Calculated properties

At the PBEsol level, MgHfBi [#139] shows a DOS near E$_F$ (about ±0.4 eV) of 0.443 states/eV per atom.
According to HSEsol, In$_4$Al$_2$N$_3$P$_3$ [#8] has a DOS near E$_F$ (about ±0.4 eV) of 0.064 states/eV per atom.
According to N12-SX, A15 Nb$_3$Au has a DOS near E$_F$ (about ±0.4 eV) of 0.919 states/eV per atom.
According to PBEsol, YTa$_2$Ge$_2$ [#139] (remark: doubtful: it relaxed to a cell whose proportions differ from the given one's by over 8%) has a DOS near E$_F$ (about ±0.4 eV) of 0.317 states/eV per atom.
According to BEEF-vdW, WSi$_5$C$_6$ [#25] has a DOS near E$_F$ (about ±0.4 eV) of 0.204 states/eV per atom.
At the r2SCAN+SOC level, LaYRu$_2$Zn [#44] shows a DOS near E$_F$ (about ±0.4 eV) of 0.723 states/eV per atom.
At the r2SCAN+rVV10 level, substitutional indium on the molybdenum site (In$_{Mo}$) (site 2 of 2) in VMo$_2$TaS$_8$ [#25] (1 in every 4 substituted) shows a DOS near E$_F$ (about ±0.4 eV) of 0.460 states/eV per atom.
At the r²SCAN level, substitutional niobium on the hafnium site (Nb$_{Hf}$) in dihafnium sulfide [#194] (1 in every 16 substituted) shows a DOS near E$_F$ (about ±0.4 eV) of 0.498 states/eV per atom.
According to rMS-RPBEl, a neutral tellurium interstitial (Te$_{i}$) in CsTe$_2$O$_6$ [#227] (36-atom simulation cell) has a DOS near E$_F$ (about ±0.4 eV) of 0.002 states/eV per atom.
At the HSE06 level, a neutral Ba vacancy (next to 2 Pt and 1 Rh) in Ba8RhPt3 [R-3m] (24-atom cell) shows a DOS near E$_F$ (about ±0.4 eV) of 0.548 states/eV per atom.
At the SOGGA level, K substituting for Ba in Ba2NdCu2NbO8 [P4/mmm] (1 in 4) shows a DOS near E$_F$ (about ±0.4 eV) of 0.564 states/eV per atom, a near-E$_F$ spin polarization of 66.66 %, a total spin moment per cell of 4.608 μB and a maximum local spin moment of 2.539 μB.
According to HSE06, Sc substituting for Ta in A15 Ta3Au [Pm-3n] (4.17% Sc) (remark: doubtful: the cell isn't fully relaxed) has a DOS near E$_F$ (about ±0.4 eV) of 0.829 states/eV per atom.
According to PBEsol, a neutral strontium monovacancy (V$_{Sr}$) (20-fold site) in SrPt$_3$ [#166] (36-atom simulation cell) has a DOS near E$_F$ (about ±0.4 eV) of 0.603 states/eV per atom.
At the r2SCAN-L level, a neutral mercury monovacancy (V$_{Hg}$) in Pd$_5$HgSe [#123] (28-atom simulation cell) shows a DOS near E$_F$ (about ±0.4 eV) of 0.479 states/eV per atom.
According to PBEsol, SmBiO$_2$Br$_2$ [#99] has a DOS near E$_F$ (about ±0.4 eV) of 1.175 states/eV per atom, a near-E$_F$ spin polarization of 99.04 % and a maximum local spin moment of 5.034 μB.
According to LDA, BaIrSO [#11] has a DOS near E$_F$ (about ±0.4 eV) of 0.382 states/eV per atom.
According to PBEsol, substitutional molybdenum on the platinum site (Mo$_{Pt}$) in Pt$_2$Al$_3$ [#164] (1 in every 18 substituted) has a DOS near E$_F$ (about ±0.4 eV) of 0.285 states/eV per atom.
According to PBEsol, W substituting for Zr in Sc3Zr3FeBi2 [P-62m] (16.7% W) has a DOS near E$_F$ (about ±0.4 eV) of 1.044 states/eV per atom.
According to HSE06, a neutral aluminum monovacancy (V$_{Al}$) (10-fold site) in PdAl$_5$ [#140] (48-atom simulation cell) has a DOS near E$_F$ (about ±0.4 eV) of 0.256 states/eV per atom.
At the MS1 level, Zr substituting for V (next to 1 Rh and 13 V) in V7Rh [I4/mmm] (1 in 28) shows a DOS near E$_F$ (about ±0.4 eV) of 1.036 states/eV per atom.
According to OFR2, Fe5Pt3 [Cmmm] has a DOS near E$_F$ (about ±0.4 eV) of 0.782 states/eV per atom, a near-E$_F$ spin polarization of -52.81 % and a maximum local spin moment of 2.954 μB.
According to r²SCAN, Heusler FeCo2Ge [Fm-3m] (remark: doubtful: the average over energy may be far from the value at the Fermi level itself, and can even change the other way) has a DOS near E$_F$ (about ±0.4 eV) of 0.242 states/eV per atom and a near-E$_F$ spin polarization of 23.80 %.
According to HSE06, Ge substituting for Bi in Ti6PdBi [Pm-3] (1 in 4) has a DOS near E$_F$ (about ±0.4 eV) of 0.666 states/eV per atom.
According to LDA+SOC, NbRu2Al [Fm-3m] has a DOS near E$_F$ (about ±0.4 eV) of 0.141 states/eV per atom.